Computed values

compound	symmetry	system	method	remark	surface energy [J/m2]
Ti5Si3B	P63/mcm, hexagonal	(21-31) slab	DFT (r2SCAN)	-	2.42
2H-copper scandium oxide	P63/mmc, hexagonal	(21-30) slab	DFT (PBEsol)	-	1.00
MnFeGa	Pnma	(103) surface	DFT (r2SCAN)	-	1.66
Zr3Si	P42/n, tetragonal	(210) slab	DFT (PBEsol)	-	2.06
kesterite copper magnesium tin selenide	-	(101) slab	DFT (r2SCAN)	-	0.44
BaSi2-type barium digermanide	-	(210) slab	DFT (r2SCAN)	-	0.46
LaMg8Al4	I4/mmm	(110) surface	DFT (r2SCAN)	-	0.83
HgCd7In16Br32	C2/m, monoclinic	(22-1) slab	DFT (r2SCAN)	-	0.12
Rb2Te3	Pnma, orthorhombic	(201) slab	r2SCAN+rVV10	-	0.24
TaW3B4	Pmm2	(013) surface	DFT (r2SCAN)	-	2.77
Mg3Nb2O8	C2/m, monoclinic	(010) slab, alternative termination	DFT (r2SCAN)	may be polar	2.27
Ga8BiAs7	F-43m, cubic	(311) slab	DFT (r2SCAN)	-	0.74
Zr4O	R-3, rhombohedral	(11-26) slab	DFT (r2SCAN)	-	1.79
Y3Rh2In3	P-62m, hexagonal	(11-20) slab	DFT (r2SCAN)	-	1.21
LiMg2Ag2	Cmcm, orthorhombic	(010) slab	DFT (r2SCAN)	-	0.81
Bi3NbO7	C2221, orthorhombic	(110) slab	DFT (r2SCAN)	perhaps lowered by a distortion	0.57
Cu2In2SeS3	C2, monoclinic	(001) slab	DFT (r2SCAN)	-	0.50
rock-salt CaS	Fm-3m	(100) surface	DFT (r2SCAN)	-	0.51
Fe7Os	Im-3m	(110) surface	DFT (r2SCAN)	-	2.58
Na3LiHf2S6	C2/m, monoclinic	(131) slab	DFT (r2SCAN)	-	0.45
Ti3CuN	Cmcm	(150) surface	DFT (r2SCAN)	-	2.26
Bi2In2Te5	P-3m1, trigonal	(0001) slab	r2SCAN+rVV10	-	0.17
TiZn2Ge	P4/mmm, tetragonal	(110) slab	DFT (r2SCAN)	-	1.28
copper germanium sulfide	Imm2, orthorhombic	(100) slab	DFT (r2SCAN)	-	0.38
In3AsS3	Cm, monoclinic	(11-2) slab	DFT (r2SCAN)	-	0.51
MnAl2Si	P42/mnm	(101) surface, no spin	DFT (r2SCAN)	may be polar	1.89
dihafnium sulfide	P63/mmc, hexagonal	(10-11) slab	DFT (r2SCAN)	-	1.91
Hf2Ag	I4/mmm	(001) surface	DFT (PBEsol)	-	1.56
Zr5NbC6	C2/m, monoclinic	(10-1) slab	DFT (r2SCAN)	-	1.62
Sr3SnCl8	I4/mmm, tetragonal	(112) slab	DFT (r2SCAN)	-	0.21
HoGa	Pm-3m	(211) surface	DFT (r2SCAN)	-	1.19
Pt7SnSi2	I4/mmm, tetragonal	(112) slab	DFT (r2SCAN)	-	1.64